| compound | symmetry | method | bulk modulus B0 [GPa] |
|---|---|---|---|
| Ti2Ta2AlC3 | P63/mmc | r²SCAN | 206 |